First-principles data

At the r²SCAN on r²SCAN+rVV10 geometries level, a free-standing (001) film of 10 cation layers cut from rutile (P42/mnm) TiO2 (2×2 cell, with 4 × (O replaced by 2 F) on each face per 84 Å² cell) (remark: not checked against measurements; these methods wrongly put other TiO2 phases below rutile) shows an excess energy over bulk rutile (P42/mnm) and free HF and H2O at 0 K of -55.5 meV per cation.